First-principles data

SrIn2O4 (space group P21/m) by r²SCAN -> onset of strong absorption (10 per μm) 3.922 eV, reflectance at 589 nm 11.06 %, refractive index at 589 nm 1.996, extinction coefficient at 589 nm 0.000, refractive index at 193 nm 2.109, extinction coefficient at 193 nm 0.633
TeO2 (space group Pmc21) by evGW@r²SCAN -> onset of strong absorption (10 per μm) 5.412 eV, reflectance at 589 nm 12.71 %, refractive index at 589 nm 2.108, extinction coefficient at 589 nm 0.000, refractive index at 193 nm 2.879, extinction coefficient at 193 nm 1.059 [experiment: TeO2 (phase not stated): refractive index = 2.26 (single crystal, at 630 nm, anomalous Bragg diffraction geometry)]
SiSbS3 (space group R-3) by r²SCAN+D3(BJ) -> onset of strong absorption (10 per μm) 2.126 eV, reflectance at 589 nm 35.54 %, extinction coefficient at 589 nm 0.450, refractive index at 193 nm 1.614, extinction coefficient at 193 nm 1.448
ZnCd3Se4 (space group Amm2) by GGA-PBEsol -> onset of strong absorption (10 per μm) 2.511 eV, refractive index at 193 nm 2.100, extinction coefficient at 193 nm 1.931
Sn3Ba4TeS12 (space group Pm) by HSE -> onset of strong absorption (10 per μm) 2.448 eV, refractive index at 193 nm 2.463, extinction coefficient at 193 nm 2.422
GaAgP2Se6 (space group C2) by r²SCAN -> onset of strong absorption (10 per μm) 2.396 eV, reflectance at 589 nm 29.63 %, refractive index at 589 nm 3.369, extinction coefficient at 589 nm 0.247, refractive index at 193 nm 2.511, extinction coefficient at 193 nm 1.772
PdGeSe3 (space group C2/m) by SCAN -> onset of strong absorption (10 per μm) 1.830 eV, reflectance at 589 nm 40.38 %, refractive index at 589 nm 4.146, extinction coefficient at 589 nm 1.156, refractive index at 193 nm 1.877, extinction coefficient at 193 nm 1.833
ordered Cs0.5Rb1.5LiSb (space group Pm) by r²SCAN -> onset of strong absorption (10 per μm) 2.094 eV, reflectance at 589 nm 30.62 %, refractive index at 589 nm 3.402, extinction coefficient at 589 nm 0.487, refractive index at 193 nm 1.072, extinction coefficient at 193 nm 0.977
RhRb4O4 (space group C2/m) by GGA-PBEsol -> onset of strong absorption (10 per μm) 1.790 eV, reflectance at 589 nm 33.60 %, refractive index at 589 nm 2.251, extinction coefficient at 589 nm 1.730, refractive index at 193 nm 1.740, extinction coefficient at 193 nm 1.378
Au2CaSiS4 (space group I222) by r²SCAN -> onset of strong absorption (10 per μm) 3.185 eV, reflectance at 589 nm 21.25 %, refractive index at 589 nm 2.711, extinction coefficient at 589 nm 0.003, refractive index at 193 nm 2.221, extinction coefficient at 193 nm 1.596
NaCsGeF6 (space group C2) by HSE -> onset of strong absorption (10 per μm) 9.289 eV, reflectance at 589 nm 2.195 %, refractive index at 589 nm 1.348, extinction coefficient at 589 nm 0.000, refractive index at 193 nm 1.410, extinction coefficient at 193 nm 0.000
BaTiP2O8 (space group P-3) by HSE -> onset of strong absorption (10 per μm) 4.706 eV, reflectance at 589 nm 8.575 %, refractive index at 589 nm 1.828, extinction coefficient at 589 nm 0.000, refractive index at 193 nm 1.755, extinction coefficient at 193 nm 0.311
HfTiSnS6 (space group Cm) by HSE06+D3(BJ) -> onset of strong absorption (10 per μm) 2.189 eV, reflectance at 589 nm 32.88 %, refractive index at 589 nm 3.655, extinction coefficient at 589 nm 0.341, refractive index at 193 nm 2.309, extinction coefficient at 193 nm 1.270
tetragonal perovskite TiSnO3 by r²SCAN -> onset of strong absorption (10 per μm) 2.651 eV, reflectance at 589 nm 22.60 %, refractive index at 589 nm 2.812, extinction coefficient at 589 nm 0.000, refractive index at 193 nm 2.704, extinction coefficient at 193 nm 1.571
Sn2HfIn4O12 (space group P1) by GGA-PBEsol -> onset of strong absorption (10 per μm) 3.383 eV, reflectance at 589 nm 16.75 %, refractive index at 589 nm 2.383, extinction coefficient at 589 nm 0.074, refractive index at 193 nm 2.268, extinction coefficient at 193 nm 0.823
Zn6Te5Se (space group I222) by GGA-PBEsol -> onset of strong absorption (10 per μm) 2.167 eV, reflectance at 589 nm 41.90 %, refractive index at 589 nm 4.636, extinction coefficient at 589 nm 0.392, refractive index at 193 nm 1.105, extinction coefficient at 193 nm 2.313
Ag3TeSe3F (space group R3m) by HSE -> onset of strong absorption (10 per μm) 2.318 eV, reflectance at 589 nm 24.20 %, refractive index at 589 nm 2.929, extinction coefficient at 589 nm 0.133, refractive index at 193 nm 1.963, extinction coefficient at 193 nm 1.106
Ca8BiSbTe4Br2 (space group C222) by sX-LDA -> onset of strong absorption (10 per μm) 2.333 eV, reflectance at 589 nm 25.57 %, refractive index at 589 nm 3.025, extinction coefficient at 589 nm 0.237, refractive index at 193 nm 1.651, extinction coefficient at 193 nm 1.846
TeSe2O6 (space group P21/c) by mBEEF -> onset of strong absorption (10 per μm) 2.635 eV, reflectance at 589 nm 19.93 %, refractive index at 589 nm 2.613, extinction coefficient at 589 nm 0.002, refractive index at 193 nm 1.881, extinction coefficient at 193 nm 1.061
CdMgZn3O5 (space group P1) by HSE -> onset of strong absorption (10 per μm) 3.088 eV, reflectance at 589 nm 11.54 %, refractive index at 589 nm 2.029, extinction coefficient at 589 nm 0.000, refractive index at 193 nm 1.874, extinction coefficient at 193 nm 0.394
AlGa2BiN4 (space group Ama2) by BEEF-vdW -> onset of strong absorption (10 per μm) 1.769 eV, reflectance at 589 nm 34.01 %, refractive index at 589 nm 3.032, extinction coefficient at 589 nm 1.456, refractive index at 193 nm 1.843, extinction coefficient at 193 nm 1.731
InAl2Ga2Sb5 (space group Imm2) by r²SCANh -> onset of strong absorption (10 per μm) 2.171 eV, reflectance at 589 nm 38.02 %, refractive index at 589 nm 4.177, extinction coefficient at 589 nm 0.398, refractive index at 193 nm 0.973, extinction coefficient at 193 nm 2.526
Al4CdP4S (space group Cm) by r²SCAN+D4 -> onset of strong absorption (10 per μm) 3.686 eV, reflectance at 589 nm 23.69 %, refractive index at 589 nm 2.897, extinction coefficient at 589 nm 0.000, refractive index at 193 nm 1.802, extinction coefficient at 193 nm 2.723
TiCuNaF6 (space group P312) by r²SCAN -> onset of strong absorption (10 per μm) 0.946 eV, reflectance at 589 nm 0.739 %, refractive index at 589 nm 1.188, extinction coefficient at 589 nm 0.000, refractive index at 193 nm 1.851